Compound & Space group & System & Method & Remark & Result \\
\hline
Mg7In & Fm-3m & - & PBEsol+D3 & - & formation energy -0.1 eV per atom \\
Mg2NiCu & Fm-3m & - & DFT (PBEsol) & - & density of states N(E) averaged over approximately EF ± 0.2 eV 0.420 states/eV per atom; avg. Fermi velocity vF 7.894 10⁵ m/s; polycrystalline shear modulus in the Voigt-Reuss-Hill approximation 38.20 GPa; polycrystalline Young's modulus (Hill) 99.96 GPa; C11 106.4 GPa; C12 77.27 GPa \\
LuCo2Ge2 & Fmmm & - & PBEsol+DMFT & - & maximum long-time d-shell magnetic moment in the paramagnetic phase 0.167 Bohr magnetons; maximum short-time (τ = 0) d-shell moment 1.401 Bohr magnetons; quasiparticle mass renormalization 1.319 \\
YScP2 & R-3m & - & DFT (r2SCAN) & - & crystal density 3.898 g/cm^3; average nearest-neighbor distance ⟨dNN⟩ 2.726 Å; lattice parameter along the a axis 3.896 Å; c 19.04 Å; average of the 6 shortest interatomic distances from the P site 2.754 Å \\
NiAs-type TiSe & - & -2% biaxial strain in the (11-20) plane & hybrid DFT (HSE06) & - & min. optical phonon freq. at Γ (imag. as negative) 182.3 cm-1 \\
Cd2Zr3O8 & C2/m & -2.4% uniaxial strain along [001], other dimensions held & DFT (r2SCAN) & without LO-TO splitting & maximum zone-center phonon frequency (no LO-TO splitting) 676 cm-1 \\
TiNbSiGe & Pmm2 & - & DFT (PBEsol) & - & lattice parameter along the a axis 3.587 Å; length of lattice vector b 3.786 Å; c 4.556 Å; crystal density 6.480 g/cm^3; average nearest-neighbor distance ⟨dNN⟩ 2.610 Å \\
Y2CN2O2 & P63/mmc & +2.25% uniaxial strain along [0001], other dimensions held & DFT (r2SCAN) & - & calculated minimum direct energy gap 4.400 eV \\